| Formula | Symmetry | experiment | Method | Remark | Total magnetic moment per atom [μB per atom] |
|---|---|---|---|---|---|
| hexagonal ErCdGa | P-62m | - | r2SCAN | 4f moments left out | 0.00 |
| orthorhombic CaYb2Mg3Si3 | Amm2 | - | r2SCAN | - | 0.00 |
| BaPdO2 | Cmcm | - | r2SCANh | - | 0.00 |
| Hf3Cd | R3m | - | r2SCAN | - | 0.00 |
| monoclinic FeRu2Si2 | C2/m | - | PBE | - | 0.40 |
| tetragonal CuGaBr4 | I-4 | - | r2SCAN+rVV10 | - | 0.00 |
| AuCu3-type UGe3 | Pm-3m | - | PBE | - | 0.00 |
| half-Heusler MgPdSb | - | - | r2SCAN | - | 0.00 |
| monoclinic YHf2O5F | Pc | - | r2SCAN | - | 0.00 |
| monoclinic VMnB2 | Cc | - | r2SCAN | - | 0.48 |
| SrCu4P2 | P42/mnm | - | r2SCAN+rVV10 | - | 0.00 |
| monoclinic TlRu2O4(PO4) | C2 | - | r2SCAN | - | 0.00 |
| tetragonal Sr2CuCoO4 | P42/mcm | - | r2SCAN | - | 0.00 |
| Mn2CuBe | P4/nmm | - | r2SCAN+rVV10 | - | 0.00 |
| monoclinic TiSb2S5 | P2 | - | vdW-DF-cx | - | 0.00 |
| cubic CeCu3Ru4O12 | Im-3 | - | r2SCAN+U | - | 0.15 |
| tetragonal LaCu2O4 | I41/a | - | PBEsol | the magnetic order is undecided | 0.00 |
| trigonal Li2ZrN2 | P-3m1 | - | r2SCAN | - | 0.00 |
| monoclinic Tl3AlF6 | C2/m | - | r2SCAN | - | 0.00 |
| tetragonal ordered Mg0.5Cd0.5Te | P-4m2 | - | r2SCAN+rVV10 | - | 0.00 |
| monoclinic Na2Ca2ThO5 | C2/m | - | r2SCAN | - | 0.00 |
| tetragonal CrSe2 | I-42d | - | PBE | - | 0.67 |
| tetragonal TiMnFe4Si2 | P4/mmm | - | r2SCAN | - | 0.00 |
| monoclinic Fr2CdSnPo4 | C2 | - | r2SCAN+rVV10 | - | 0.00 |
| BeSnO3 | R-3c | - | PBE | - | 0.00 |
| monoclinic GeNb2Te4 | P21/c | - | r2SCAN+rVV10 | - | 0.00 |
| orthorhombic Yb2NiSi | Amm2 | - | PBE | - | 0.00 |
| monoclinic MnFe2O4 | P2/m | MnFe2O4 (spinel, Fd-3m): saturation moment per atom 0.65 μB (about 80% normal spinel) | r2SCAN+U | - | 0.71 |
| KTlSn2S6 | P1 | - | r2SCAN+rVV10 | - | 0.00 |
| orthorhombic MnCl2 | Pnma | - | r2SCAN+U+rVV10 | - | 0.00 |
| orthorhombic VNiB | Pnma | - | r2SCAN | - | 0.00 |
| TiNb2B4 | Immm | - | PBE | - | 0.00 |